First-principles data

## CsNb4Br11 (space group Pmma), Cl on Br's site, site 4j at 0.09 0.5 0.22, in the growth that favours it most
r²SCAN+rVV10 with HSE06 band edges results
formation energy with Fermi level in mid gap: 0.09 eV

## MgGexSi1−xAs2 (x = 0.5) (space group I-42d, no. 122), disordered solid solution
DFT-r2SCAN results
energy of formation: -0.39 eV per atom

## Ba2GeTe2Se2 (space group P21/m), Ge vacancy
DFT-HSE06 results
transition level above valence band (+2/+1): 0.55 eV
transition level below conduction band (+2/+1): 1.00 eV
transition level above valence band (+1/0): 0.62 eV
transition level below conduction band (+1/0): 0.93 eV
transition level above valence band (0/-2): 1.18 eV
transition level below conduction band (0/-2): 0.38 eV

## (100) orthorhombic Ca4PdGa3 surface (space group Pmm2, no. 25), outermost layer Ca2PdGa, subsurface Ca2Ga2 and, on the other side, outermost layer Ca2Ga2, subsurface Ca2PdGa
DFT-r2SCAN results
mean surface energy: 0.82 J/m²
mean tensile surface stress averaged over directions: 0.4 N/m

## (011) Pt2Mo-type MoNi2 surface (space group Immm, no. 71), outermost layer Ni, subsurface Mo
DFT-r2SCAN results
outer atoms move out from slab middle (Ni): -0.07 Å

## Ge0.238Ti0.762O2 (space group P42/mnm), random alloy
DFT-r2SCAN results
volume: 10.2 Å³ per atom

## monoclinic GaAl2As3 (space group Cc, no. 9), H in an interstitial position (H_{i})
DD-RSH-CAM results
transition level above valence band (+1/-1): 1.07 eV
transition level below conduction band (+1/-1): 1.09 eV

## (210) orthorhombic Ag2CdGeS4 surface (space group Pna21, no. 33), outermost layer Ag, subsurface AgS, from the bulk band edges
DFT-HSE06 results
electron affinity: 4.31 eV